Computed values

With DFT (r2SCAN), we obtain for trigonal Sc6O (space group P-31m, No. 162) a formation energy of -0.92 eV per atom.
With PET-OMat-S (machine-learned potential), we obtain for trigonal AlGa3PAs3 (space group P3m1, No. 156) a formation energy of -0.38 eV per atom.
Calculations on rhombohedral CuNi5Sb2 (space group R3m, No. 160) (25% unlike-species pairs, R3m ordering) with MACE-MPA-0 (machine-learned potential) yield a formation energy of -0.03 eV per atom.
Calculations on trigonal Cd3BeMg2Se6 (space group P3m1, No. 156) with rSCAN (remark: doubtful: it includes the strain energy of another functional's geometry) yield a formation energy of -0.96 eV per atom.